We ran HSE06 on InYZnGeN4 (C2) and found that its computed band gap is 2.42 eV.
We ran HSE06 on H2MnOCl2 (Pnma) and found that its computed band gap is 4.93 eV.